First-principles data

Task: estimate the DFT-HSE06 result for F2LaNdS2 [P4mm] (remark: 4f levels left out).
Answer: calculated VBM–CBM gap 2.28 eV

Q: What does DFT-HSE06 give for C14H14BrNO2 [Cc]?
A: The calculated VBM–CBM gap is 5.50 eV.

Task: estimate the r²SCAN+rVV10 result for Tl4NpSe4 [C2/m].
Answer: calculated VBM–CBM gap 0.60 eV

Q: What does DFT-HSE06 give for B2InLuO6 [R-3]?
A: The calculated VBM–CBM gap is 5.70 eV.